Calculated properties

formula & space group & case & method & remark & result \\
\hline
TiO₂:Y,Li (rutile, 1 Y_Ti + 1 Li_i in 16 f.u.) & - & lowest in energy of the arrangements tried, cell shape and volume relaxed, space group P1 & r²SCAN+rVV10 & not checked against measurements; the rutile cell can't hold a distortion that may lower it & calculated band gap 2.37 eV \\
β-SiC & - & point defect Cu_Si, 3C polytype, charge -1, spin 1, about C3v symmetry, nucleus: C with 4 Si at 1.87 to 1.90 Å, 4.8 Å from the atom with the most spin, mean of 3 alike & r²SCAN on HSE06 geometries & - & net spin on the atom (in its Voronoi cell) 0.018 electrons \\
Ta monomer on Al(110) & - & - & r²SCAN+rVV10 & the adatom is metastable, as it's lower once it enters or rearranges the surface & distance to the nearest Al atom (at its lowest site) 2.56 Å; height above the clean surface's outermost atom (at its lowest site) 0.95 Å; Bader charge (at its lowest site) -1.73 e; magnitude of its Hirshfeld spin moment (at its lowest site) 0.00 μB \\
interstitially incorporated Mn in amorphous InGaZnO₄ & - & total charge +3, EF halfway between the band edges, sample mean over cells with the metal at each cell's lowest-energy site & PBEsol on r²SCAN geometries & not checked against measurements; a learned potential made the glass & solution energy (against bulk Mn) -3.39 eV; solution energy (against a free Mn atom) -7.94 eV \\
Mo & Im-3m & C-S pair (interstitial C and S on Mo's site), 108-site supercell, 3.69 Å apart, sharing no host neighbours, C beside 6 Mo & r²SCAN & - & change in the relaxation volume on pairing 0.4 Å³; largest displacement of a host atom 0.39 Å; Bader charge of C -1.49 e; shortest C-Mo distance 1.94 Å; Bader charge of S -1.03 e; shortest S-Mo distance 2.52 Å \\
gaseous Co(SiCl3)(CO)3 & - & name: tricarbonyl(trichlorosilyl)cobalt & binary-encounter-Bethe (BEB) theory on G0W0 levels//ωB97X-D3(BJ) & not checked against measurements & electron-impact ionization rate coefficient (Maxwellian electrons, kT = 2 eV) 5.3e-16 m³/s; electron-impact ionization rate coefficient (Maxwellian electrons, kT = 3 eV) 4.2e-15 m³/s; electron-impact ionization rate coefficient (Maxwellian electrons, kT = 5 eV) 2.8e-14 m³/s; electron-impact ionization rate coefficient (Maxwellian electrons, kT = 10 eV) 1.6e-13 m³/s \\
zinc-blende GaP & F-43m & Hf on Ga's site, charge -1, spin 1, about C3v symmetry, nucleus: Ga with 4 P at 2.35 to 2.36 Å, 7.73 Å from the atom with the most spin, mean of 6 alike & r²SCAN on HSE06 geometries & rough, as it's sensitive to the k-mesh; the isotropic part lacks core polarization; in a test radical the isotropic part was over 25% off the all-electron value & isotropic ⁶⁹Ga hyperfine coupling a 10.7 MHz; axial ⁶⁹Ga hyperfine coupling b (A∥ = a + 2b) 0.41 MHz \\
amorphous In-Ga-Zn oxide (In:Ga:Zn = 3:2:1) & - & nearest metal to an H on metal at an O vacancy holding one H (charge -1; with two electrons trapped on metals) & r²SCAN ΔSCF & not checked against measurements; a learned potential made the glass; without the cell's charged background, about 0.2 eV higher per unit of positive charge; most sites may ionize in a larger cell; some sites include a lasting rearrangement of the glass; most sites are probably less stable than at charge +1 & core-level Ga 2p binding-energy shift (relative to its element's mean in the defect-free film, mean over 15 sites where that is Ga) -0.06 eV; core-level Ga 2p binding-energy shift (relative to its element's mean in the defect-free film, lowest of 15 sites where that is Ga) -0.46 eV; core-level Ga 2p binding-energy shift (relative to its element's mean in the defect-free film, highest of 15 sites where that is Ga) 0.61 eV; core-level Ga 2p binding-energy shift (relative to its element's mean in the defect-free film, mean over the 7 sites where it's bonded to 3 O and 1 H) 0.04 eV; core-level Ga 2p binding-energy shift (relative to its element's mean in the defect-free film, mean over the 8 sites where it's bonded to 4 O and 1 H) -0.14 eV; core-level In 3d binding-energy shift (relative to its element's mean in the defect-free film, mean over 12 sites where that is In) -0.12 eV \\
amorphous indium gallium zinc oxide with an atomic ratio of In:Ga:Zn = 1:3:2 & - & O atom (bonded to 1 In, 2 Ga and 1 Zn; to 1 In, 1 Ga and 1 Zn without the defect; 3.24 Å from the defect) at interstitial H (charge -1; as a hydroxyl; nearest metals Ga at 2.5 Å, Zn at 2.5 Å, Zn at 2.6 Å, Ga at 2.7 Å and In at 2.9 Å) & r²SCAN & not checked against measurements; a learned potential made the glass; metals trap two of the electrons, and in HSE06 such forms are almost never as stable as charge +1; includes a lasting rearrangement of the glass; without the cell's charged background, about 0.2 eV higher per unit of positive charge; with the core hole its sign may differ & initial-state O 1s binding-energy shift (relative to its element's mean in the defect-free film) 0.05 eV; initial-state O 1s binding-energy shift (relative to the same atom without the defect) -0.05 eV \\
MgZn₇Se₈ & F4̄3m, #216 & point defect Ge_Se, ordered-alloy host, Wyckoff position 16e, coordinated by 4 Zn atoms (mean bond length 2.47 Å) & DD-RSH-CAM & a further charge may be stable & highest stable charge 4 e; lowest stable charge -2 e \\
wurtzite ZnO & P6₃mc, #186 & point defect Rh_Zn, most stable geometry for each charge state & r²SCAN & not checked against measurements & relaxation volume (charge +1, Fermi level at the valence band top) 8.6 Å³; relaxation volume (charge +1, Fermi level at the conduction band bottom) 10.2 Å³; slope of the formation energy with tensile biaxial strain in the (001) plane (charge +1, Fermi level at the valence band top) -175 meV/%; slope of the formation energy with tensile strain under uniaxial stress along [100] (charge +1, Fermi level at the valence band top) -46 meV/% \\
slab model of the orthorhombic Pbcn HfO₂ (100) surface (free-standing, 6 cation layers) & - & indices based on a 4.9 × 5.7 × 5.2 Å unit cell, -3% in-plane biaxial strain, no adsorbates & one-shot HSE06 on r²SCAN+rVV10 orbitals and geometries & this method missed its lab check; it may have no barrier to the lower form; only metastable; the k-mesh can miss a band edge & ionisation energy (from the bulk band edge, face with the higher vacuum level) 9.04 eV; ionisation energy (from the bulk band edge, face with the lower vacuum level) 8.80 eV \\
Al on Si's site with added H near the interface of nitrided SiO2 on 4H-SiC(11-20) & - & 4H-SiC side, 2.1 Å from interface no. 1 & r²SCAN & one site in one model; one charge is only metastable; the passivant doesn't stay bonded at the defect; its depth differs with its charge; the same calculation in HSE06 missed its lab check & transition level above valence band of 4H-SiC (0/-1) 4.28 eV \\
α-cristobalite SiO2(101) with 4.9 single silanols per nm² & - & band of the Si-O stretch of OH bonded to Hf and Si (one mode per cell) at the reacting site after the step Hf-O-H* + ZnEt2 → Hf-O-ZnEt* + C2H6 (earlier: HfCl4 binds at O-H and loses Cl as HCl, then H2O replaces the grafted group's Cl with OH, releasing HCl (three times)), 1.6 nm² cell & r²SCAN+rVV10 & such values missed their lab check in r2SCAN+rVV10; the product may have lower forms & harmonic wavenumber 849 cm-1; harmonic wavenumber with D in place of H 857 cm-1 \\
Ti₂AlC & P6₃/mmc, #194 & point defect Hf_Al & RPBE on r²SCAN geometries & not checked against measurements & solution energy (against bulk Hf and bulk Al) 1.34 eV \\
reaction Si2Cl6* → 2 SiCl3* on Si-terminated IrSi(011) (axes b < a < c) precovered with 7.6 Cl per nm² & - & supercell area of 1.57 nm² & harmonic transition-state theory on optB88-vdW//rev-vdW-DF2 & the same calculation in rev-vdW-DF2 missed its lab check on clean surfaces' barriers; the layer rearranges into a higher form than its reference, and a lower one may exist; only an estimate, as no saddle converged; may be too fast, as any rise to the separated fragments isn't counted & log10 of the forward rate constant in s⁻¹ (200 °C) -24.5; log10 of the forward rate constant in s⁻¹ (300 °C) -18.2; log10 of the forward rate constant in s⁻¹ (400 °C) -13.8; log10 of the reaction probability per collision from the gas (300 °C, if the layer doesn't block it) -30.2 \\
zinc-blende GaAs & - & Ga_As–B_Ga center, most stable geometry for each charge state & r²SCAN & - & relaxation volume (charge -1, Fermi level at the valence band top) -17.9 Å³; relaxation volume (charge -1, Fermi level at the conduction band bottom) -35.6 Å³; slope of the formation energy with tensile biaxial strain in the (001) plane (charge -1, Fermi level at the valence band top, minimum over orientations) 65 meV/%; slope of the formation energy with tensile biaxial strain in the (001) plane (charge -1, Fermi level at the valence band top, maximum over orientations) 106 meV/%; slope of the formation energy with tensile strain under uniaxial stress along [110] (charge -1, Fermi level at the valence band top, minimum over orientations) 25 meV/%; slope of the formation energy with tensile strain under uniaxial stress along [110] (charge -1, Fermi level at the valence band top, maximum over orientations) 75 meV/% \\
Nb & Im3̄m, #229 & Cu solute substituting for Nb at the screw dislocation with Burgers vector 1/2⟨111⟩, slip vector 1/2⟨111⟩, line sense along ⟨111⟩, one defect per 8.5 Å of dislocation length & GGA-PBEsol & - & distance from Cu to its nearest atom (at the core) 2.67 Å; Löwdin charge of Cu (at the core) 0.62 e; distance of its best site from the core's centre 3.2 Å; excess Voronoi volume of its best site in the clean core 0.8 % \\
AlP & F4̄3m, #216 & interstitial zinc at the 30° Shockley partial with an aluminum core, Burgers vector 1/6⟨112⟩, line along ⟨110⟩, glide plane (111), core structure: glide set, with its core atoms paired along the line, one defect per 15.5 Å of line & HSE06 on r²SCAN geometries & not checked against measurements; includes the potential of a charged line, which depends on the cell & transition level above the bulk valence band (+2/+1, at the core) 1.67 eV; transition level above the bulk valence band (+1/0, at the core) 1.83 eV \\
Li+Al co-substituted rocksalt ZnO (cation-site fractions: 16.7% Li, 16.7% Al) & - & fully relaxed, single Zn₃₂Li₈Al₈O₄₈ SQS & r²SCAN+rVV10 & this method missed its lab check & energy relative to the wurtzite phase 29.9 meV per formula unit \\
HfZrO₄ & Pc, #7 & point defect Fe_Hf, spin magnetic moments of 5 and 4 μB in charge states -1 and -2, respectively & DD-r²SCAN & such values missed their lab check & relaxation energy (charge -1, from the geometry of charge -2) 1.01 eV; Huang Rhys factor (charge -1, from the geometry of charge -2) 18; effective phonon energy (charge -1, along the -1/-2 configuration coordinate) 49 meV; relaxation energy (charge -2, from the geometry of charge -1) 1.01 eV; Huang Rhys factor (charge -2, from the geometry of charge -1) 19; effective phonon energy (charge -2, along the -1/-2 configuration coordinate) 45 meV \\
EtSH adsorbed on fluorinated anatase TiO2(001), with 4.7 terminal F per nm² & - & molecularly adsorbed at 0.78 per nm² & r²SCAN+rVV10 & not checked against measurements; the real surface's reconstruction is left out & adsorption energy (negative if bound) -0.97 eV \\
otherwise H-covered Ge(001)-2×1 & - & reaction InCl3(g) → InCl2* + Cl* (dissociative adsorption) at the two atoms of one dimer (bare Ge and bare Ge), 2.56 nm² cell & HSE06-D3(BJ)//r²SCAN+rVV10 with a ωB97M-V cluster correction & r2SCAN+rVV10 missed its lab check on barriers; a higher saddle may lie on the way; no saddle was found & activation barrier (from the start of the path) 0.11 eV \\
product-side complex along the gas-phase abstraction path from VOCl₃ + SiCl₃ to VOCl₂ + SiCl₄ & - & doublet state & PBE0-D3(BJ)//ωB97X-D3(BJ) & not checked against measurements & enthalpy at 298 K relative to the separated reactants -186.3 kJ/mol \\
amorphous In-Ga oxide (In:Ga = 1:1) & - & O atom (neighbours Ga at 1.96 Å (which has 5 O), In at 2.11 Å (6 O), In at 2.19 Å (6 O), In at 2.27 Å (5 O); 2.09 Å from the defect) at an O vacancy (charge 0; the missing O was bonded to 2 In and 2 Ga; nearest metals Ga at 1.3 Å, In at 1.9 Å, In at 2.2 Å, Ga at 2.6 Å and Ga at 3.6 Å) & LAK ΔSCF on r²SCAN geometries & not checked against measurements; a learned potential made the glass & core-level O 1s binding-energy shift (relative to its element's mean in the defect-free film) -0.29 eV \\
gaseous SiH2(OH) & - & name: dihydrido(hydroxo)silicon & binary-encounter-Bethe (BEB) theory on Hartree-Fock orbitals with an ωB97M-V threshold & this method missed its lab check & peak total electron-impact ionization cross section 5.69 Å² \\
zinc-blende InP & F-43m & O on P's site next to interstitial H, charge +1, spin 1/2, about C3v symmetry, nucleus: P with 4 In at 2.55 to 2.56 Å, 8.11 Å from the atom with the most spin, mean of 3 alike & HSE & this charge is never the stable one & net spin on the atom (in its Voronoi cell) 0.014 electrons; net s spin on the atom (in its PAW sphere) 0.002 electrons; net p spin on the atom (in its PAW sphere) 0.007 electrons \\
diffusion of the interstitial C along the coincidence interface of Al3Sc(111) with two sheets of graphene & - & surface cell ratio 3:16, relative rotation 30°, residual graphene strain 1.8% / 1.8% & rev-vdW-DF2 & the same calculation in r2SCAN missed its lab check; an idealized interface & segregation energy from the same defect in bulk Al3Sc (negative if bound) -0.59 eV \\
β-Si₃N₄ (0001) facet functionalized with OH at 6.0/nm² and NH at 6.0/nm² & - & C atom (in C12H33N4Zr; bonded to 2 H, N and C; C-N 1.49 Å, C-C 1.51 Å) of reacted Zr(NEtMe)4 (turned into C12H33N4Zr (with H from the slab, on O)), areal coverage of 0.67 per square nanometer & r²SCAN+rVV10 & the surface is metastable, as it has a lower form; other products may be lower & shortest bond length C-H 1.09 Å; longest bond length C-H 1.10 Å; height above the adsorbate-free surface's top heavy atom 2.5 Å \\
amorphous In-Ga-Zn oxide (In:Ga:Zn = 1:2:1) & - & In atom (bonded to 5 O at 2.00 to 2.39 Å), defect-free, quenched sample 5 & LAK on r²SCAN geometries & such values missed their lab check, which had only other elements; a learned potential made the glass; the sign means little, as η is near 1 & quadrupole coupling C_Q of ¹¹⁵In 403 MHz \\
monoclinic As₂Se₃ & - & point defect Mnᵢ & HSE & a lower state may be missing; a further charge may be stable; this method missed its lab check & highest stable charge 2 e \\
hydroxylated monoclinic ZrO₂ (1̄11) facet with 4.5 μ-OH groups per nm² & - & C atom (bonded to 3 H and N; one of 3 alike) of intact adsorbed NMe3, areal coverage of 0.75 per square nanometer & r²SCAN ΔSCF on r²SCAN+rVV10 geometries & not checked against measurements & core-level C 1s binding-energy shift (relative to C bonded to 3 H and N in gaseous NMe3) -1.00 eV; initial-state part of the C 1s shift (relative to C bonded to 3 H and N in gaseous NMe3) 0.32 eV; final-state (screening) part of the C 1s shift (relative to C bonded to 3 H and N in gaseous NMe3) -1.32 eV \\